{"compound": "Y4ZnN3", "space_group": "P63/mmc, No. 194", "method": "HSE06", "N(E) within ~0.4 eV of EF [states/eV per atom]": 0.319}
{"compound": "YCoBN", "space_group": "P4/nmm", "system": "neutral Y interstitial, 32-atom cell", "method": "PBEsol", "N(E) within ~0.4 eV of EF [states/eV per atom]": 0.358}
{"compound": "TiRuRhAl", "space_group": "F-43m, No. 216", "system": "Si_{Al}, 1 in 8", "method": "HSE06", "substitution energy E_sub [eV]": 0.68}
{"compound": "TiPdSi", "space_group": "P-62m, No. 189", "method": "PET-MAD-S 1.6 (machine-learned potential)", "lowest optical-branch frequency at the BZ center (negative for an imaginary mode) [1/cm]": 116.9}
{"compound": "SnGe6Si9", "space_group": "Pm, No. 6", "system": "H_{i}[0], 32-atom cell, from the pure elements", "method": "SOGGA", "remark": "doubtful: it includes the strain energy of another functional's geometry", "formation energy [eV]": 1.23}
{"compound": "Cd4HgS2Te2Se", "space_group": "Cm", "method": "r²SCAN", "mh* (harmonic average over directions) [m₀]": 0.193, "Cd4HgS2Se3–Cd4HgS2Te3 mixing energy (Cm endmembers as reference) [meV atom⁻¹]": -0.663}
{"compound": "CaInN", "space_group": "P4/nmm, No. 129", "system": "V_{N}[0], 24-atom cell", "method": "mBEEF", "N(E) within ~0.4 eV of EF [states/eV per atom]": 0.122}
{"compound": "W2STe3", "space_group": "Pm", "system": "Sb substituting for W (site 2 of 4), 25% Sb", "method": "LAK", "N(E) within ~0.4 eV of EF [states/eV per atom]": 0.334}
{"compound": "Zr5Ge3O", "space_group": "P-31m, No. 162", "method": "MS1", "N(E) within ~0.4 eV of EF [states/eV per atom]": 0.414}
{"compound": "ZnNi2Se4", "space_group": "I41/amd, No. 141", "system": "Zn_{Ni}[0], 28-atom cell", "method": "HSE06", "N(E) within ~0.4 eV of EF [states/eV per atom]": 0.449}
{"compound": "Ca2SnTe3", "space_group": "Immm, No. 71", "method": "PET-OMat-S (machine-learned potential)", "V/N [A^3/atom]": 33.1}
{"compound": "Sc2IrAl", "space_group": "P4/mmm, No. 123", "method": "r²SCAN", "calculated energy gap [eV]": 0.00}
{"compound": "Pb8Sn2S8TeSe", "space_group": "Amm2, No. 38", "method": "PBEsol", "formation enthalpy [eV/atom]": -0.51}
{"compound": "CaPdAuAg", "space_group": "I-4m2, No. 119", "method": "PET-OMat-S (machine-learned potential)", "lowest optical-branch frequency at the BZ center (negative for an imaginary mode) [1/cm]": 89.18}
{"compound": "Cd3Zn3Se5Te", "space_group": "Cm", "system": "neutral Cd vacancy (site 2 of 3), 36-atom cell, from the pure elements", "method": "r2SCAN+rVV10", "remark": "doubtful: it includes the strain energy of another functional's geometry", "formation energy [eV]": 3.46}
{"compound": "Mg6Ga5N", "space_group": "R-3c, No. 167", "system": "Ga_{Mg}[0], 24-atom cell, from the pure elements", "method": "HSE06", "remark": "doubtful: it includes the strain energy of another functional's geometry", "formation energy [eV]": 1.00}
{"compound": "(100) EuCrO4 surface", "space_group": "I41/amd, No. 141", "system": "3.6 Å film", "method": "HSE06", "VBM depth below vacuum [eV]": 5.06}
{"compound": "NbCu2Zn3", "space_group": "P4/mmm, No. 123", "system": "Li_{Zn} (14-fold site), 1 in 12", "method": "HSE06", "remark": "doubtful", "substitution energy E_sub [eV]": 0.04}
{"compound": "La2RuRhGe4", "space_group": "Pm, No. 6", "method": "r²SCAN", "V/N [A^3/atom]": 20.5}
{"compound": "MgPb2SnSe2S2", "space_group": "P21/m", "method": "PBEsol", "formation enthalpy [eV/atom]": -0.69}
{"compound": "MoO3", "space_group": "P1, No. 1", "method": "HSE06", "calculated largest energy gap near the Fermi level [eV]": 2.738, "calculated electronic gap between occupied and empty levels [eV]": 2.738, "experiment": "MoO3 (Pnma): band gap = 2.9 eV (crystalline)"}
{"compound": "(110) TaV2Ru surface", "space_group": "F-43m, No. 216", "system": "8.6 Å film", "method": "PBEsol", "N(E) within ~0.2 eV of EF [states/eV per atom]": 1.089}
{"compound": "(10-10) CsVI3 surface", "space_group": "P63/mmc, No. 194", "system": "13.8 Å film", "method": "HSE06", "remark": "not the ground state", "mean nearest-neighbor separation [Å]": 3.089, "geometric slab thickness excluding atomic radii [Å]": 11.73, "shortest interatomic contact [Å]": 2.850}
{"compound": "stannite Cu2HgSiTe4", "space_group": "I-42m", "system": "W substituting for Hg, 1 in 4", "method": "r²SCAN", "a-axis lattice constant [Å]": 6.134, "c [Å]": 11.83, "avg. dopant–NN distance (4 neighbors) [Å]": 2.630, "volume change per atom [%]": -0.666}
{"compound": "ZrTiPd2", "space_group": "P4/mmm, No. 123", "method": "PBEsol", "N(E) within ~0.2 eV of EF [states/eV per atom]": 0.933, "Fermi-surface average of vF [10⁵ m/s]": 3.725}
{"compound": "Fe2P-type Pt2Ge", "space_group": "P-62m", "method": "LDA", "formation enthalpy [eV/atom]": -0.32}
{"compound": "Y2MnNiO6", "space_group": "C2/m, No. 12", "system": "V_{Y}[0], 40-atom cell, from the pure elements", "method": "r2SCAN+rVV10", "formation energy [eV]": 11.32}
{"compound": "Ir3RhCo4", "space_group": "R3m, No. 160", "method": "PET-OMat-S (machine-learned potential)", "shear modulus (VRH average) [GPa]": 131.5, "isotropic Young's modulus in the Voigt–Reuss–Hill (VRH) scheme [GPa]": 335.1, "elastic stiffness c11 [GPa]": 481.2, "elastic stiffness c12 [GPa]": 158.0, "elastic stiffness c13 [GPa]": 130.5, "elastic stiffness c33 [GPa]": 431.7}
{"compound": "Cu2InAlO4", "space_group": "Pmma, No. 51", "system": "V_{O}[0] (next to 2 Al, 1 Cu and 1 In), 32-atom cell", "method": "DD-PBE0", "calculated largest energy gap near the Fermi level [eV]": 2.933, "calculated electronic gap between occupied and empty levels [eV]": 2.933}
{"compound": "MgLaZn", "space_group": "P31m", "method": "HSE06", "N(E) within ~0.4 eV of EF [states/eV per atom]": 0.733}
{"compound": "MgIrZn2", "space_group": "I4/mmm, No. 139", "method": "r2SCAN+SOC", "N(E) within ~0.2 eV of EF [states/eV per atom]": 0.349, "Fermi-surface average of vF [10⁵ m/s]": 6.821}
{"compound": "(100) Ni3Fe surface", "space_group": "P4/nmm, No. 129", "system": "6.1 Å film", "method": "HSE06", "calculated energy gap [eV]": 0.00}